First-principles data

Within hybrid DFT (HSE06), the Nb-F pair (Nb_Zr–F_O) in baddeleyite (zirconia) (charge +1, spin 1/2, on the O site with 3 Zr at a mean 2.09 Å, about C1 symmetry, nucleus: Zr with 7 O at 2.05 to 2.31 Å, 3.5 Å from the atom with the most spin) (remark: not checked against measurements) is found to have a quadrupole interaction constant eQV_zz/h for zirconium-91 of -27.6 MHz and an EFG asymmetry parameter η of 0.15.